DFT results

formula; case; method; remark; result
aniline adsorbed on GaAs(100)-(2×2), ending in As dimers with one H each; molecular adsorption, coverage 0.78 nm⁻²; r²SCAN+rVV10; -; "surface deformation energy 0.01 eV; E(adsorbate in adsorbed geometry) − E(relaxed free adsorbate) 0.00 eV; interaction energy (E_int) of the distorted fragments, adsorbate and surface -0.56 eV; non-local dispersion part of the adsorption energy -0.32 eV"
NH adsorbed on bare monoclinic HfO2(-111); coverage 0.76 per nm², intact; r²SCAN+rVV10; -; "surface deformation energy 0.59 eV; E(adsorbate in adsorbed geometry) − E(relaxed free adsorbate) 0.01 eV; interaction energy (E_int) of the distorted fragments, adsorbate and surface -2.98 eV; non-local dispersion part of the adsorption energy -0.14 eV; ΔE_ZPE on adsorption 0.22 eV; highest harmonic vibrational frequency of the adsorbate 3476 cm^-1"
MoF6 on hydroxylated β-Ga2O3(010) carrying 5.8 on-top and 5.8 bridging OH groups per square nanometre; molecular adsorption, coverage 0.73 nm⁻²; r²SCAN+rVV10; "at best metastable, as a reacted form is lower in r2SCAN+rVV10; a bond of the surface opens"; "surface deformation energy 3.33 eV; E(adsorbate in adsorbed geometry) − E(relaxed free adsorbate) 3.45 eV; interaction energy (E_int) of the distorted fragments, adsorbate and surface -8.32 eV; non-local dispersion part of the adsorption energy -0.57 eV"
EtNH2 adsorbed on Si(111), with one H on each top Si atom; molecular adsorption, coverage 0.87 nm⁻²; r²SCAN+rVV10; -; "surface deformation energy 0.01 eV; E(adsorbate in adsorbed geometry) − E(relaxed free adsorbate) 0.00 eV; interaction energy (E_int) of the distorted fragments, adsorbate and surface -0.24 eV; non-local dispersion part of the adsorption energy -0.17 eV"